At the DFT (r2SCAN) level, a dilute Bi solute in Co2AlSi2 (space group P-3m1) shows a solution energy of Bi of 3.20 eV, a solution energy of Bi at the solubility limit of 3.20 eV and a change in supercell volume due to one Bi atom of 14.1 Å3.
According to DFT (PBEsol), a dilute Bi solute in Zr3Si2 (space group P4/mbm) has a solution energy of Bi of 0.04 eV, a solution energy of Bi at the solubility limit of 0.93 eV and a change in supercell volume due to one Bi atom of 13.1 Å3.